First-principles data

Within Tersoff (force field), O2Si (C2/c) (ε_[010] = -4.5%, uniaxial) is found to have an energy relative to the unstrained cell of 6.597 meV/atom and a uniaxial stress, positive in tension of -2.864 GPa.